Compound & Space group & Case & Theory & Remark & Result \\
\hline
fct PtFe & - & (101) surface, film 8.7 angstroms in thickness & GGA-PBE & - & density of states within about 0.2 eV of the Fermi energy 0.901 states/eV per atom; near-EF spin polarization -55.04 %; maximum spin magnetic moment on a single atom 2.950 Bohr magnetons \\
Y5Gd & Amm2 & (010) surface, film 3.6 angstroms in thickness & GGA-PBEsol & - & density of states within about 0.2 eV of the Fermi energy 2.884 states/eV per atom; near-EF spin polarization -48.17 %; maximum spin magnetic moment on a single atom 7.329 Bohr magnetons \\
SnGeSSe & Pm & sheet, 2-layer-thick film & HSE06@PBE & doubtful & conduction band minimum below the vacuum level 3.87 eV \\
Al4AgCu3Sc8 & Pm-3m & - & DFT-LDA & - & heat of formation -0.35 eV/atom \\
stishovite (SiO2) & P42/mnm & N substituting for O, 1 in 16 & r²SCAN & - & net spin magnetization integrated over the cell 1 Bohr magnetons; maximum spin magnetic moment on a single atom 0.595 Bohr magnetons \\
filled skutterudite Os4CeP12 & - & As_P center, 1/24 substitution & MACE-MPA-0 (machine-learned potential) & - & substitutional energy 0.54 eV \\
SnSSe & Imma & (110) surface, film 5.3 angstroms in thickness & HSE06@PBE & - & calculated direct gap Eg,dir 1.892 eV \\
Sc2GaInO6 & Cm & - & mBJ & doubtful & hole effective mass (harmonic mean over directions) 4.118 m_e \\
CaAg & Cmcm & (100) surface, 6.2 Å film & GGA-PBE & - & density of states within about 0.2 eV of the Fermi energy 0.682 states/eV per atom \\
Ru2GeSi & P21 & (100) surface, film 9.5 angstroms in thickness & GGA-PBEsol & - & surface energy γ 2.05 J/m² \\
SnGeN2 & Ima2 & (010) surface, film 7.8 angstroms in thickness & GGA-PBE & - & calculated electronic band gap 1.17 eV \\
Al5Ni2 & P63/mmc & neutral N_i center, cell size N_atoms = 28 & DFT-LDA & - & density of states within about 0.4 eV of the Fermi energy 0.336 states/eV per atom \\
orthorhombic PtSi & - & (100) surface, film 8.4 angstroms in thickness & GGA-PBE & - & density of states within about 0.2 eV of the Fermi energy 0.359 states/eV per atom \\
wurtzite CdTe & - & neutral Cd_i center, 36-atom host supercell, Cd-rich regime & AM05 & doubtful: it includes the strain energy of another functional's geometry & E_form 1.32 eV \\
LaAgO2 & R-3m & (11-20) surface, 5.7 Å film & PBE+D3 & - & calculated direct gap Eg,dir 2.206 eV \\
CoFe3B2 & Fmm2 & (110) surface, film 3.5 angstroms in thickness & DFT-LDA & - & surface energy γ 3.35 J/m² \\